Relaxed structures from a DFT study of these cases:
- Cu on In's site with added H near the interface of amorphous HfO2 on amorphous In2O3
- Cu on In's site near the interface of amorphous HfO2 on amorphous In2O3

They can include metastable forms and reference structures, such as a clean host or a free molecule. Learned potentials proposed many of the starting structures, and made any amorphous part.

A periodic cell (CuHHf40In51O158, charge +2, net moment 1 μB), relaxed in r2SCAN:
251
Lattice="11 0 0 0 11 0 0 0 26.2338" pbc="T T T"
O 10.874 9.471 0.027
Hf 7.707 8.148 0.196
Hf 5.531 5.477 0.305
O 9.512 7.164 0.303
O 5.837 9.479 0.254
O 10.962 4.546 0.444
In 1.821 5.62 0.498
In 9.787 0.192 0.605
O 1.072 0.782 0.557
O 3.856 6.451 0.595
O 7.719 0.867 0.725
O 2.696 3.639 0.986
O 2.708 9.557 1.195
In 0.743 2.804 1.262
In 5.746 0.342 1.386
In 4.375 8.307 1.429
O 3.784 1.236 1.587
O 6.478 7.258 1.693
O 8.62 9.362 1.68
O 9.893 1.948 1.849
In 10.623 8.37 1.91
In 7.933 2.865 2.015
O 5.565 4.605 2.086
O 1.434 7.199 2.107
In 2.123 0.15 2.455
O 6.108 2.018 2.637
In 4.184 3.047 2.686
O 1.058 5.065 2.873
O 8.262 4.744 2.962
O 0.186 10.21 3.075
O 1.377 2.04 3.212
O 5.598 10.15 3.221
In 7.435 9.114 3.345
In 6.521 5.914 3.418
O 4.235 7.53 3.427
In 10.113 5.404 3.595
O 9.969 7.517 3.759
In 10.306 1.44 3.867
In 2.438 6.467 3.872
O 8.27 2.005 4.085
O 3.494 4.489 4.167
O 2.644 10.582 4.502
In 6.352 0.94 4.552
O 4.352 1.968 4.637
O 10.449 3.483 4.628
In 1.564 3.647 4.638
O 7.118 7.529 4.569
In 4.213 9.073 4.875
O 7.869 10.403 4.926
In 0.767 9.609 5.048
O 2.233 8.075 5.324
O 6.422 4.936 5.354
In 8.318 3.569 5.508
O 1.29 5.6 5.591
O 10.706 0.52 5.676
O 9.218 5.512 5.665
In 8.924 7.549 5.717
In 4.789 3.671 5.809
In 3.19 0.877 6.137
O 6.701 2.356 6.216
O 5.057 10.652 6.176
O 1.836 2.582 6.406
O 10.329 8.934 6.48
In 8.979 10.623 6.64
O 4.612 7.879 6.691
In 10.751 5.01 7.033
In 6.054 6.296 6.991
In 2.64 6.734 7.039
O 4.205 5.185 7.213
O 7.481 7.885 7.247
O 9.631 3.159 7.392
In 0.344 1.632 7.521
O 4.208 2.33 7.471
O 1.885 10.913 7.607
In 6.016 1.368 7.893
In 5.682 9.336 7.869
O 7.415 10.772 8.062
O 1.569 5.049 8.152
O 10.024 6.512 8.315
O 10.149 0.15 8.371
In 2.965 3.622 8.54
O 7.237 5.249 8.58
O 1.685 7.711 8.589
In 0.389 9.306 8.575
O 4.732 0.003 9.065
In 8.21 7.243 9.157
In 8.689 3.557 9.333
O 1.498 2.19 9.351
O 6.005 7.974 9.441
In 2.673 0.378 9.61
O 6.633 2.456 9.585
In 0.674 6.099 9.718
O 9.582 8.904 9.702
O 10.443 4.392 9.976
In 8.757 10.908 9.992
In 6.015 4.536 10.135
O 4.037 4.217 10.18
H 6.537 9.473 10.215
O 1.38 9.991 10.428
O 9.334 1.886 10.622
O 6.818 10.239 10.763
In 5.549 0.993 10.897
In 0.352 2.902 11.101
O 3.65 7.422 11.236
O 7.789 4.314 11.306
O 7.901 7.394 11.252
Cu 5.594 7.798 11.31
O 3.569 1.209 11.352
O 1.655 4.748 11.521
O 0.513 7.188 11.459
O 5.722 5.949 11.715
In 9.732 8.315 11.822
In 2.053 8.632 11.851
In 3.627 5.397 11.982
O 9.054 10.326 12.058
In 8.281 2.632 12.449
O 6.762 1.176 12.504
O 0.936 1.609 12.757
In 7.69 5.926 12.757
O 10.221 3.717 12.872
In 0.24 5.531 12.958
In 3.004 2.284 13.09
O 4.488 3.707 13.088
O 5.813 8.62 13.054
In 7.201 10.221 13.228
O 0.249 9.064 13.297
O 9.532 6.821 13.403
In 10.444 10.973 13.428
O 3.154 9.09 13.542
O 9.275 1.605 14.029
O 3.959 6.098 14.127
O 7.214 3.493 14.181
O 1.624 3.941 14.203
O 3.659 1.026 14.601
Hf 0.126 2.678 14.608
O 6.681 6.039 14.553
O 8.791 9.362 14.628
Hf 4.546 8.095 14.685
Hf 5.414 4.313 14.807
O 0.782 6.427 14.775
In 2.26 10.441 14.822
O 6.902 0.354 15.133
Hf 10.464 8.037 15.132
O 0.524 0.571 15.166
Hf 2.452 5.523 15.533
Hf 7.952 2.211 15.631
O 9.686 3.657 15.658
O 6.25 8.469 15.735
O 1.222 8.842 15.719
O 3.604 3.862 15.916
O 3.891 9.756 16.065
Hf 4.937 0.629 16.193
O 9.207 6.537 16.246
O 5.913 2.613 16.26
O 3.385 7.201 16.315
Hf 7.153 6.849 16.44
Hf 8.08 10.067 16.472
O 9.153 0.82 16.589
O 0.901 2.49 16.606
O 5.718 5.363 16.697
O 10.026 9.306 16.874
Hf 9.398 4.754 17.298
Hf 0.115 0.797 17.401
O 1.785 5.083 17.388
Hf 2.298 8.534 17.382
O 8.054 3.237 17.489
O 6.265 10.726 17.474
O 3.668 1.176 17.623
Hf 2.588 3.135 17.651
O 7.795 8.37 17.753
O 1.522 10.419 17.872
Hf 6.255 3.996 18.007
O 0.69 7.497 18.141
O 7.654 5.628 18.249
O 4.412 3.454 18.557
O 10.628 4.468 18.789
Hf 9.935 8.618 18.812
O 8.505 10.361 18.812
O 1.506 1.682 18.947
O 10.089 1.562 19.038
Hf 6.582 9.671 19.118
O 3.18 9.038 19.206
Hf 2.933 0.155 19.368
Hf 1.23 5.834 19.376
O 5.842 7.838 19.399
O 2.139 3.893 19.647
O 3.175 6.254 19.61
O 9.075 7.189 19.901
O 4.972 10.722 19.9
Hf 0.245 2.932 20.13
O 6.149 4.467 20.091
Hf 7.155 6.399 20.218
O 10.52 9.887 20.252
Hf 8.954 0.586 20.42
Hf 4.095 3.676 20.524
Hf 4.041 7.673 20.531
O 7.217 1.784 20.592
O 0.529 7.408 20.672
O 3.68 1.704 20.78
O 7.195 10.225 21.055
O 0.294 4.902 21.2
O 1.946 10.737 21.21
O 9.592 2.477 21.342
O 8.441 5.128 21.299
Hf 5.628 0.771 21.521
O 5.492 6.638 21.541
Hf 0.858 9.091 21.739
Hf 7.466 3.475 21.824
Hf 9.914 6.521 21.84
O 1.099 2.455 21.997
O 3.204 4.712 22.009
O 7.818 7.58 22
O 2.803 8.05 22.077
O 5.385 2.847 22.15
O 9.337 0.103 22.367
O 10.028 8.508 22.655
O 4.271 10.913 22.73
Hf 2.478 1.04 22.817
Hf 8.057 9.541 22.876
Hf 1.325 4.426 23.022
O 6.486 4.754 23.227
O 0.645 6.432 23.244
Hf 10.248 1.76 23.272
Hf 6.516 6.774 23.388
O 6.798 0.298 23.516
O 8.234 2.764 23.509
Hf 4.465 4.364 23.611
O 6.181 8.803 23.661
O 0.822 0.561 23.808
O 3.017 2.788 23.823
O 1.169 9 23.845
O 9.197 6.265 23.916
O 10.782 3.619 24.034
O 4.59 6.394 24.03
Hf 2.645 7.286 24.022
O 2.498 5.201 24.536
Hf 5.041 10.286 24.525
Hf 10.48 7.841 24.696
O 8.601 9.01 24.808
O 3.142 0.378 24.885
O 9.371 1.1 25.011
O 3.544 8.877 24.952
Hf 7.441 1.744 25.074
In 9.393 4.697 25.305
O 4.969 3.863 25.525
O 6.889 6.546 25.459
O 5.489 1.116 25.569
O 1.29 7.351 25.643
Hf 1.796 10.032 25.572
In 3.566 2.204 25.862
O 7.838 3.569 26.172

A periodic cell (CuHHf40In51O158, charge +2, net moment 1 μB), relaxed in r2SCAN:
251
Lattice="11 0 0 0 11 0 0 0 26.2338" pbc="T T T"
O 10.881 9.484 0.038
Hf 7.712 8.152 0.222
Hf 5.523 5.506 0.305
O 9.516 7.184 0.323
O 5.838 9.493 0.268
O 10.955 4.543 0.447
In 1.81 5.625 0.539
In 9.79 0.203 0.612
O 1.083 0.794 0.553
O 3.841 6.469 0.606
O 7.729 0.865 0.719
O 2.698 3.649 0.989
O 2.714 9.58 1.206
In 0.745 2.805 1.255
In 5.76 0.359 1.397
In 4.376 8.322 1.44
O 3.797 1.254 1.597
O 6.463 7.257 1.68
O 8.626 9.376 1.702
O 9.895 1.957 1.855
In 10.637 8.4 1.928
In 7.944 2.902 2.022
O 5.577 4.63 2.084
O 1.461 7.259 2.114
In 2.139 0.175 2.47
O 6.126 2.041 2.633
In 4.204 3.074 2.686
O 1.08 5.118 2.855
O 8.273 4.79 2.95
O 0.202 10.241 3.084
O 1.386 2.067 3.207
O 5.624 10.194 3.251
In 6.529 5.953 3.424
O 4.265 7.57 3.444
In 7.466 9.179 3.386
In 10.127 5.431 3.592
O 10 7.541 3.771
In 10.312 1.479 3.878
In 2.459 6.512 3.873
O 8.279 2.061 4.096
O 3.513 4.531 4.159
O 2.672 10.626 4.516
In 6.359 0.994 4.574
O 4.371 2.021 4.643
O 10.475 3.524 4.617
In 1.59 3.677 4.625
O 7.155 7.569 4.571
In 4.247 9.121 4.903
O 7.874 10.465 4.973
In 0.789 9.658 5.062
O 2.251 8.119 5.314
O 6.436 4.997 5.367
In 8.334 3.614 5.532
O 1.325 5.624 5.589
O 10.71 0.554 5.68
O 9.249 5.539 5.673
In 8.957 7.573 5.722
In 4.803 3.734 5.812
In 3.216 0.92 6.152
O 6.72 2.404 6.231
O 5.09 10.713 6.215
O 1.844 2.615 6.396
O 10.331 8.984 6.476
O 4.639 7.95 6.699
In 8.979 10.664 6.681
In 10.798 5.015 7.033
In 6.061 6.369 7.015
In 2.66 6.774 7.018
O 4.229 5.242 7.23
O 7.519 7.932 7.275
O 9.646 3.19 7.392
In 0.351 1.67 7.514
O 4.22 2.393 7.462
O 1.891 10.958 7.607
In 6.027 1.454 7.923
In 5.694 9.401 7.978
O 1.609 5.071 8.164
O 7.418 10.829 8.172
O 10.161 6.569 8.261
O 10.146 0.206 8.38
O 1.705 7.769 8.533
In 0.386 9.334 8.544
In 2.988 3.645 8.567
O 7.285 5.272 8.554
O 4.714 0.083 9.055
In 8.358 7.205 9.073
In 8.659 3.56 9.346
O 1.491 2.232 9.352
O 5.751 7.865 9.375
In 2.644 0.422 9.622
O 6.649 2.529 9.6
In 0.773 6.117 9.748
O 9.584 8.958 9.662
O 10.399 4.439 9.989
In 8.716 10.915 9.994
In 6.024 4.706 10.14
O 4.074 4.214 10.206
H 3.689 7.417 10.242
O 1.364 10.008 10.402
O 9.301 1.91 10.646
In 5.532 0.885 10.904
O 3.008 7.138 10.875
O 6.503 9.939 11.002
In 0.318 2.914 11.103
O 8.06 7.262 11.094
Cu 5.914 8.177 11.173
O 3.56 1.222 11.36
O 7.662 4.403 11.426
O 1.599 4.708 11.548
O 5.575 6.305 11.544
O 0.387 7.16 11.48
In 9.679 8.328 11.801
In 1.906 8.651 11.857
In 3.603 5.363 11.966
O 9.007 10.327 12.022
O 6.789 1.206 12.444
In 8.254 2.706 12.477
In 7.465 6.129 12.74
O 0.913 1.596 12.76
O 10.194 3.699 12.904
In 0.106 5.544 12.93
O 6.022 8.441 13.017
In 2.986 2.289 13.086
O 4.495 3.723 13.119
In 7.16 10.246 13.194
O 0.267 9.077 13.276
O 9.405 6.884 13.444
O 3.248 9.072 13.39
In 10.342 10.92 13.51
O 3.665 6.2 13.944
O 9.249 1.594 14.041
O 1.637 3.888 14.201
O 7.231 3.435 14.285
O 6.374 6.022 14.51
O 3.668 0.983 14.568
Hf 0.133 2.64 14.594
Hf 4.562 7.997 14.581
O 8.873 9.431 14.604
In 2.259 10.383 14.707
O 0.664 6.331 14.808
Hf 5.428 4.165 14.865
O 6.899 0.299 15.115
Hf 10.413 7.976 15.146
O 0.543 0.534 15.171
Hf 2.407 5.481 15.474
O 6.298 8.452 15.57
Hf 7.973 2.12 15.682
O 9.695 3.57 15.708
O 1.217 8.809 15.678
O 3.6 3.839 15.907
O 3.869 9.691 16.004
Hf 4.927 0.567 16.182
O 9.067 6.439 16.188
O 5.909 2.517 16.304
O 3.45 7.135 16.256
Hf 7.076 6.804 16.444
Hf 8.057 9.96 16.471
O 9.183 0.7 16.608
O 0.941 2.473 16.594
O 5.739 5.247 16.729
O 9.916 9.014 16.913
Hf 9.364 4.712 17.301
Hf 2.375 8.525 17.3
Hf 0.144 0.809 17.405
O 1.82 5.058 17.38
O 8.064 3.162 17.536
O 6.281 10.725 17.476
O 3.63 1.095 17.597
Hf 2.605 3.115 17.647
O 7.524 8.325 17.706
O 1.413 10.328 17.938
Hf 6.28 3.922 18.07
O 0.8 7.45 18.097
O 7.645 5.583 18.289
O 4.429 3.366 18.575
O 10.64 4.464 18.766
O 8.559 10.234 18.829
O 1.514 1.658 18.949
Hf 10.154 8.599 18.933
O 10.085 1.557 19.027
Hf 6.594 9.647 19.12
O 3.216 9.008 19.157
Hf 1.269 5.811 19.334
Hf 2.933 0.121 19.377
O 5.825 7.844 19.486
O 2.147 3.872 19.636
O 3.207 6.209 19.639
O 9.066 7.244 19.877
O 4.971 10.718 19.9
Hf 0.244 2.93 20.121
O 6.133 4.462 20.119
Hf 7.152 6.403 20.229
O 10.566 9.962 20.343
Hf 8.964 0.557 20.413
Hf 4.094 3.664 20.534
O 7.223 1.787 20.58
O 0.49 7.492 20.586
Hf 4.035 7.659 20.551
O 3.675 1.688 20.795
O 7.202 10.231 21.057
O 0.308 4.933 21.171
O 1.993 10.709 21.226
O 9.603 2.473 21.332
O 8.454 5.135 21.292
Hf 5.635 0.765 21.515
O 5.479 6.616 21.572
Hf 7.473 3.475 21.824
Hf 9.916 6.54 21.835
Hf 0.885 9.104 21.798
O 1.111 2.468 21.984
O 3.209 4.705 22.013
O 7.823 7.573 22.005
O 2.79 8.042 22.095
O 5.392 2.84 22.154
O 9.309 0.123 22.38
O 10.027 8.519 22.67
O 4.287 10.917 22.74
Hf 2.501 1.055 22.812
Hf 8.053 9.55 22.889
Hf 1.329 4.445 23.005
O 6.497 4.753 23.233
O 0.664 6.463 23.194
Hf 10.258 1.765 23.264
Hf 6.515 6.776 23.399
O 6.808 0.292 23.533
O 8.244 2.766 23.507
Hf 4.473 4.367 23.619
O 6.175 8.805 23.66
O 0.831 0.55 23.771
O 3.033 2.791 23.828
O 9.225 6.267 23.919
O 1.171 8.998 23.884
O 10.791 3.63 24.017
O 4.596 6.391 24.068
Hf 2.644 7.282 24.053
O 2.49 5.203 24.529
Hf 5.047 10.293 24.538
Hf 10.472 7.851 24.715
O 8.595 9.014 24.821
O 3.147 0.391 24.886
O 9.394 1.117 25.015
O 3.544 8.883 24.971
Hf 7.453 1.745 25.079
In 9.398 4.686 25.295
O 4.973 3.877 25.533
O 6.906 6.553 25.462
O 5.496 1.127 25.575
O 1.269 7.317 25.647
Hf 1.806 10.054 25.59
In 3.579 2.216 25.87
O 7.85 3.566 26.171

A periodic cell (CuHHf40In51O158, charge +2, net moment 1 μB), relaxed in r2SCAN:
251
Lattice="11 0 0 0 11 0 0 0 26.2338" pbc="T T T"
O 10.903 9.489 0.059
Hf 5.421 5.526 0.208
Hf 7.731 8.224 0.231
O 5.862 9.509 0.24
O 9.523 7.189 0.294
O 1.119 0.795 0.548
O 10.981 4.567 0.482
In 9.786 0.204 0.577
In 1.805 5.691 0.638
O 7.732 0.895 0.709
O 3.833 6.565 0.688
O 2.719 3.692 0.988
In 0.778 2.804 1.246
O 2.773 9.594 1.218
In 5.772 0.38 1.381
O 3.816 1.288 1.591
In 4.461 8.391 1.583
O 8.666 9.419 1.708
O 9.933 1.936 1.827
O 6.574 7.462 1.861
In 7.982 2.872 1.989
O 5.589 4.686 1.996
In 10.635 8.448 1.985
O 1.463 7.337 2.214
In 2.178 0.178 2.482
O 6.143 2.071 2.624
In 4.23 3.127 2.675
O 8.355 4.792 2.787
O 1.13 5.171 2.874
O 1.417 2.065 3.198
O 5.63 10.148 3.164
O 0.261 10.23 3.156
In 6.644 5.883 3.351
In 7.425 9.029 3.369
In 10.158 5.372 3.582
O 4.275 7.617 3.556
O 9.857 7.475 3.712
In 10.343 1.427 3.848
In 2.495 6.536 3.957
O 8.316 2.041 4.068
O 3.542 4.57 4.165
In 6.39 0.964 4.516
O 2.729 10.614 4.503
O 4.355 2.083 4.603
O 10.524 3.481 4.582
In 1.643 3.667 4.634
O 7.105 7.451 4.702
O 7.928 10.39 4.862
In 4.3 9.149 5.027
O 6.534 4.845 5.237
In 0.906 9.716 5.18
O 2.323 8.114 5.468
In 8.396 3.517 5.587
O 1.359 5.603 5.639
O 10.701 0.526 5.671
O 9.318 5.462 5.703
In 9.044 7.5 5.712
In 4.872 3.691 5.841
O 5.142 10.864 6.049
In 3.243 0.959 6.105
O 6.758 2.322 6.231
O 1.849 2.591 6.414
O 10.41 8.909 6.481
In 8.997 10.555 6.609
In 6.17 6.414 6.662
O 4.766 8.044 6.839
In 10.87 4.909 7.081
O 4.389 5.309 7.125
In 2.734 6.715 7.106
O 7.646 7.753 7.321
O 9.697 3.084 7.374
In 0.352 1.571 7.509
O 4.29 2.355 7.512
O 1.876 10.876 7.469
In 6.021 1.131 7.756
O 7.431 10.51 8.014
O 1.724 5 8.198
O 10.364 6.602 8.235
O 10.128 0.09 8.358
O 7.448 5.018 8.44
In 5.859 9.089 8.363
In 0.308 9.095 8.582
In 3.025 3.512 8.664
O 1.887 7.684 8.74
O 4.637 10.831 8.905
In 8.487 6.954 9.06
In 8.595 3.355 9.338
O 1.513 2.123 9.353
In 2.611 0.25 9.495
O 6.995 1.726 9.532
O 5.957 7.281 9.486
O 9.507 8.851 9.693
O 10.398 4.321 9.832
In 0.784 5.968 9.802
In 8.645 10.88 9.916
In 6.039 5.122 9.976
H 3.064 7.407 10.141
O 4.186 4.312 10.155
O 1.276 9.949 10.365
O 6.429 9.587 10.514
O 9.406 1.795 10.725
In 5.561 0.556 10.759
In 0.288 2.893 11.091
O 8.23 6.869 11.089
O 3.273 7.357 11.1
O 3.614 1.063 11.192
O 7.529 4.132 11.223
Cu 5.926 7.944 11.218
O 1.641 4.718 11.49
O 0.393 7.127 11.481
O 5.685 6.185 11.805
In 9.608 8.243 11.803
In 1.825 8.674 11.899
In 3.645 5.369 11.972
O 8.834 10.222 12.019
O 6.637 0.961 12.428
In 8.109 2.486 12.367
O 1.024 1.726 12.761
O 10.111 3.761 12.834
In 7.701 5.722 12.752
In 3.113 2.125 12.899
In 0.176 5.546 13.002
O 5.831 8.572 12.952
O 4.404 3.694 13.107
O 0.161 9.085 13.271
In 7.106 10.152 13.37
O 9.435 6.859 13.5
O 3.107 9.128 13.46
In 10.192 10.874 13.536
O 9.214 1.621 13.982
O 7.138 3.374 14.123
O 3.856 6.132 14.055
O 1.454 4.117 14.251
O 3.675 1.003 14.55
Hf 0.102 2.7 14.534
O 6.665 5.901 14.538
Hf 4.45 8.084 14.6
O 8.807 9.454 14.671
Hf 5.372 4.247 14.815
O 0.756 6.529 14.798
In 2.201 10.485 14.762
O 0.46 0.592 15.12
O 6.887 0.362 15.169
Hf 10.402 8.013 15.187
Hf 2.4 5.537 15.517
O 6.205 8.45 15.502
Hf 7.937 2.216 15.637
O 9.634 3.633 15.659
O 1.157 8.936 15.727
O 3.549 3.864 15.893
O 3.83 9.779 16.045
Hf 4.904 0.633 16.197
O 9.126 6.523 16.248
O 5.877 2.627 16.251
O 3.368 7.239 16.256
Hf 7.074 6.851 16.389
O 9.157 0.812 16.6
O 0.909 2.516 16.555
Hf 8.059 10.075 16.552
O 5.65 5.369 16.695
O 9.909 9.129 16.959
Hf 9.345 4.761 17.295
Hf 2.326 8.607 17.333
Hf 0.111 0.871 17.399
O 1.793 5.109 17.397
O 8.005 3.242 17.497
O 6.243 10.795 17.502
O 3.607 1.167 17.601
Hf 2.568 3.157 17.638
O 7.463 8.398 17.666
Hf 6.222 4.028 18.02
O 1.402 10.409 17.959
O 0.771 7.505 18.121
O 7.607 5.651 18.25
O 4.393 3.439 18.554
O 10.612 4.508 18.767
O 8.515 10.294 18.824
O 1.482 1.721 18.936
O 10.06 1.602 19.021
Hf 10.136 8.645 18.952
Hf 6.551 9.682 19.13
O 3.185 9.05 19.191
Hf 2.908 0.173 19.39
Hf 1.246 5.858 19.358
O 5.8 7.876 19.507
O 2.121 3.92 19.64
O 3.188 6.249 19.66
O 9.034 7.285 19.867
O 4.944 10.759 19.906
Hf 0.221 2.978 20.124
O 6.106 4.518 20.094
Hf 7.127 6.442 20.234
Hf 8.935 0.604 20.412
O 10.537 10.004 20.355
Hf 4.067 3.708 20.519
O 7.198 1.817 20.576
O 0.466 7.534 20.616
Hf 4.019 7.69 20.584
O 3.646 1.733 20.789
O 7.179 10.256 21.055
O 0.29 4.981 21.179
O 1.971 10.745 21.222
O 9.577 2.518 21.319
O 8.433 5.172 21.284
Hf 5.617 0.798 21.523
O 5.468 6.659 21.625
Hf 7.457 3.506 21.808
Hf 9.884 6.582 21.849
Hf 0.866 9.148 21.824
O 1.085 2.516 21.988
O 3.187 4.741 22.009
O 7.817 7.607 22.001
O 5.37 2.884 22.135
O 2.761 8.05 22.121
O 9.281 0.166 22.37
O 10.014 8.56 22.684
O 4.266 10.937 22.731
Hf 2.479 1.083 22.817
Hf 8.04 9.587 22.89
Hf 1.3 4.477 23.025
O 6.499 4.768 23.242
Hf 10.234 1.806 23.254
O 0.589 6.475 23.252
Hf 6.575 6.778 23.442
O 6.782 0.308 23.509
O 8.211 2.753 23.466
Hf 4.458 4.382 23.59
O 0.798 0.569 23.727
O 6.191 8.807 23.676
O 3.011 2.814 23.829
O 9.118 6.317 23.919
O 1.17 9.012 23.906
O 10.75 3.675 24.03
Hf 2.651 7.3 24.084
O 4.643 6.375 24.177
O 2.493 5.232 24.518
Hf 5.048 10.302 24.531
Hf 10.473 7.882 24.729
O 8.613 9.079 24.835
O 3.129 0.4 24.875
O 9.381 1.135 24.997
O 3.558 8.898 24.953
Hf 7.445 1.78 25.067
In 9.408 4.778 25.357
O 4.961 3.856 25.495
O 5.492 1.136 25.56
O 6.885 6.599 25.555
Hf 1.838 10.04 25.633
O 1.289 7.345 25.675
In 3.566 2.217 25.868
O 7.881 3.568 26.135

A periodic cell (CuHHf40In51O158, charge +2, net moment 1 μB), relaxed in r2SCAN:
251
Lattice="11 0 0 0 11 0 0 0 26.2338" pbc="T T T"
O 10.879 9.477 0.04
Hf 7.707 8.149 0.219
Hf 5.518 5.508 0.299
O 9.512 7.175 0.32
O 5.836 9.488 0.27
O 10.954 4.536 0.459
In 1.81 5.619 0.542
In 9.788 0.196 0.606
O 1.08 0.783 0.557
O 3.834 6.468 0.606
O 7.727 0.861 0.721
O 2.696 3.639 0.99
O 2.714 9.569 1.209
In 0.745 2.793 1.261
In 5.756 0.352 1.396
In 4.376 8.314 1.453
O 3.793 1.244 1.596
O 6.449 7.247 1.671
O 8.627 9.364 1.703
O 9.897 1.94 1.86
In 10.64 8.389 1.928
In 7.943 2.881 2.017
O 5.567 4.62 2.076
O 1.467 7.249 2.124
In 2.14 0.16 2.476
O 6.122 2.033 2.637
In 4.2 3.064 2.687
O 8.276 4.774 2.924
O 1.086 5.102 2.86
O 0.208 10.219 3.093
O 1.386 2.047 3.212
O 5.623 10.185 3.25
In 6.535 5.928 3.411
In 7.461 9.17 3.383
O 4.253 7.564 3.458
In 10.128 5.398 3.578
O 10.023 7.512 3.768
In 10.309 1.453 3.884
In 2.454 6.496 3.891
O 8.274 2.042 4.095
O 3.509 4.513 4.164
O 7.167 7.543 4.541
O 2.676 10.596 4.52
In 6.355 0.973 4.572
O 4.359 2 4.644
O 10.476 3.498 4.616
In 1.59 3.655 4.631
In 4.248 9.097 4.928
O 7.886 10.446 4.972
In 0.798 9.639 5.073
O 6.433 4.97 5.354
O 2.256 8.092 5.361
In 8.323 3.586 5.535
O 1.32 5.603 5.597
O 10.707 0.523 5.682
O 9.244 5.508 5.658
In 8.978 7.547 5.695
In 4.8 3.708 5.815
In 3.209 0.897 6.154
O 6.702 2.384 6.229
O 5.097 10.697 6.215
O 1.831 2.586 6.402
O 10.366 8.941 6.496
O 4.646 7.93 6.734
In 8.988 10.611 6.688
In 10.778 4.98 7.023
In 6.073 6.339 7.004
In 2.647 6.734 7.047
O 4.222 5.219 7.218
O 7.545 7.909 7.209
O 9.628 3.152 7.381
In 0.341 1.634 7.52
O 4.205 2.364 7.474
O 1.89 10.915 7.609
In 6.01 1.405 7.907
In 5.724 9.361 7.981
O 1.577 5.049 8.169
O 7.423 10.799 8.165
O 10.135 6.544 8.26
O 10.147 0.166 8.386
O 7.282 5.218 8.529
In 2.97 3.628 8.566
In 0.405 9.288 8.573
O 1.778 7.71 8.662
O 4.712 0.016 9.049
In 8.304 7.21 9.07
In 8.624 3.501 9.331
O 6.036 7.815 9.345
O 1.487 2.207 9.351
In 2.649 0.401 9.62
O 6.617 2.479 9.591
O 9.588 8.922 9.667
In 0.651 6.042 9.758
O 10.374 4.358 9.961
H 2.983 7.496 10.027
In 8.713 10.868 10.003
In 6.018 4.68 10.128
O 4.045 4.294 10.172
O 1.339 10.023 10.412
O 9.293 1.864 10.643
In 5.547 0.839 10.887
O 3.26 7.439 10.968
O 6.536 9.907 10.979
In 0.317 2.886 11.107
O 8.144 7.167 11.112
Cu 5.926 8.142 11.152
O 3.585 1.253 11.325
O 7.662 4.338 11.395
O 1.605 4.748 11.504
O 5.632 6.272 11.541
O 0.43 7.161 11.48
In 9.697 8.301 11.813
In 3.607 5.482 11.911
In 1.894 8.703 11.912
O 9.004 10.297 12.039
O 6.774 1.172 12.451
In 8.255 2.66 12.462
In 7.512 6.053 12.732
O 0.961 1.626 12.77
O 10.197 3.704 12.885
In 0.152 5.541 12.959
O 5.957 8.45 12.994
In 3.02 2.331 13.054
O 4.479 3.808 13.105
In 7.141 10.214 13.198
O 0.243 9.062 13.297
O 3.233 9.191 13.422
O 9.435 6.861 13.469
In 10.295 10.884 13.57
O 3.611 6.304 13.897
O 9.264 1.602 14.04
O 1.618 3.949 14.187
O 7.232 3.407 14.259
O 6.414 5.989 14.495
O 3.685 1.051 14.579
Hf 0.143 2.659 14.58
Hf 4.524 8.065 14.568
O 8.859 9.424 14.618
O 0.669 6.349 14.849
In 2.261 10.464 14.752
Hf 5.446 4.163 14.851
O 6.907 0.307 15.12
O 0.525 0.558 15.177
Hf 10.419 7.972 15.165
Hf 2.429 5.512 15.469
O 6.284 8.46 15.541
Hf 7.982 2.128 15.684
O 9.696 3.581 15.701
O 1.218 8.846 15.683
O 3.605 3.862 15.891
O 3.867 9.734 16.025
Hf 4.937 0.597 16.189
O 9.061 6.454 16.194
O 5.919 2.535 16.306
O 3.46 7.166 16.255
Hf 7.063 6.817 16.42
Hf 8.053 9.972 16.482
O 9.187 0.708 16.61
O 0.953 2.492 16.581
O 5.737 5.258 16.715
O 9.909 9.017 16.925
Hf 9.363 4.728 17.296
Hf 2.374 8.546 17.3
Hf 0.146 0.837 17.411
O 1.837 5.082 17.377
O 8.068 3.177 17.534
O 6.287 10.753 17.484
O 3.633 1.12 17.601
Hf 2.609 3.14 17.64
O 7.491 8.339 17.692
O 1.412 10.352 17.939
Hf 6.282 3.941 18.065
O 0.803 7.467 18.097
O 7.638 5.598 18.284
O 4.429 3.392 18.569
O 10.644 4.48 18.756
O 8.557 10.236 18.833
O 1.511 1.681 18.945
Hf 10.162 8.613 18.942
O 10.081 1.573 19.029
Hf 6.589 9.659 19.122
O 3.212 9.024 19.16
Hf 1.272 5.826 19.33
Hf 2.933 0.139 19.376
O 5.823 7.858 19.498
O 2.148 3.889 19.634
O 3.209 6.222 19.645
O 9.064 7.257 19.872
O 4.969 10.731 19.901
Hf 0.242 2.947 20.121
O 6.135 4.471 20.119
Hf 7.151 6.413 20.225
Hf 8.962 0.565 20.415
O 10.567 9.979 20.35
Hf 4.094 3.678 20.531
O 7.221 1.795 20.581
O 0.489 7.507 20.587
Hf 4.033 7.674 20.556
O 3.673 1.702 20.792
O 7.199 10.239 21.059
O 0.306 4.945 21.168
O 1.994 10.72 21.224
O 9.601 2.483 21.332
O 8.454 5.145 21.289
Hf 5.634 0.775 21.516
O 5.475 6.621 21.574
Hf 7.473 3.484 21.822
Hf 9.915 6.55 21.834
Hf 0.886 9.116 21.805
O 1.109 2.48 21.983
O 3.206 4.711 22.015
O 7.823 7.58 22.005
O 2.788 8.052 22.101
O 5.39 2.848 22.152
O 9.302 0.133 22.381
O 10.026 8.528 22.672
O 4.285 10.926 22.74
Hf 2.498 1.063 22.811
Hf 8.05 9.556 22.89
Hf 1.326 4.452 23.004
O 6.498 4.757 23.232
O 0.664 6.47 23.194
Hf 10.254 1.773 23.263
Hf 6.513 6.779 23.396
O 6.804 0.295 23.534
O 8.238 2.765 23.503
Hf 4.472 4.367 23.617
O 6.173 8.808 23.66
O 0.825 0.554 23.76
O 3.033 2.793 23.829
O 9.226 6.27 23.917
O 1.17 9.001 23.89
O 10.787 3.638 24.019
O 4.596 6.391 24.075
Hf 2.643 7.283 24.057
O 2.486 5.204 24.531
Hf 5.044 10.293 24.537
Hf 10.471 7.852 24.715
O 8.592 9.016 24.824
O 3.141 0.391 24.887
O 9.392 1.119 25.015
O 3.543 8.884 24.971
Hf 7.452 1.747 25.077
In 9.398 4.697 25.305
O 4.973 3.874 25.53
O 6.908 6.549 25.458
O 5.495 1.125 25.577
Hf 1.808 10.05 25.597
O 1.266 7.314 25.65
In 3.58 2.214 25.869
O 7.853 3.561 26.168
